Calculated properties

According to rev-vdW-DF2, the band of the bend of SiH bonded to three Si (6 modes per cell) at the reacting site before the step SiHCl3(g) → SiCl3* + H* (at two bonded surface atoms (bare Si and bare Si)) on Si(110) slab with H atoms on the remaining surface sites (in-plane cell area of 1.3 nm²) (remark: not checked against measurements) has an IR intensity per cell with the field normal to the surface of 3.7 km/mol. At the PBEsol level, the band of the N-H stretch of weakly hydrogen-bonded NH bonded to two Si (one mode per cell) on amorphous Si3N4 with 4.3 NH2 and 4.3 NH per nm² (1.2 nm² cell) (remark: not checked against measurements; one small patch, and a learned potential made the glass) shows an IR intensity per cell with the field normal to the surface of 9.2 km/mol. According to r2SCAN+rVV10, the band of the O-H stretch of weakly hydrogen-bonded OH bonded to Si (the lower in wavenumber of 2 such; one mode per cell) at the reacting site after the step O-H* + HfCl4 → O-HfCl3* + HCl on SiO2(101) (α-cristobalite, 4.9 single silanols/nm²) (in-plane cell area of 1.6 nm²) (remark: not checked against measurements; the product may have lower forms) has an IR intensity per cell with the field normal to the surface of 110 km/mol. According to r2SCAN+rVV10, the band of the bend of OH bonded to two Hf (mixed with the Hf-O stretch of OH bonded to two Hf; the 4th highest in wavenumber of 5 such; one mode per cell) at the reacting site after the step (O)2HfCl2* + H2O → (O)2HfCl(OH)* + HCl (earlier: HfCl4 binds at O-H and loses Cl as HCl, then the grafted group loses Cl as HCl to another O-H) on hydroxylated monoclinic HfO2(-111), with 2.3 terminal OH and 2.3 bridging OH per nm² (1.3 nm² cell) (remark: not checked against measurements; the product may have lower forms; less sure, as it couples to atoms that were held) has an IR intensity per cell with the field normal to the surface of 19 km/mol.